First-principles data

Mo2 S8 Sn1 W1 in P3m1, no. 156, neutral O interstitial (Oᵢ), 36-atom supercell, referenced to the pure elements / DFT-HSE06 (remark: doubtful: it includes the strain energy of another functional's geometry) / defect formation enthalpy ΔH_f: -0.21 eV
N4 Sc3 Ti1 in Cmmm, no. 65, neutral N self-interstitial (Nᵢ), 32-atom simulation cell / DFT-HSE06 / near-Fermi-level density of states (DOS, window half-width ≈ 0.4 eV): 0.152 states/eV per atom
(100)-oriented Ag1 Au1 H6 Rb2 surface in I4/mmm, no. 139, 11.7 Å thin film / DFT-HSE06 / E_vac − E_CBM: 1.82 eV
(001)-oriented Cu1 Si4 Zr2 surface in Cmcm, no. 63, 3.7 Å thin film / DFT-r2SCAN / E_vac − E_F: 4.34 eV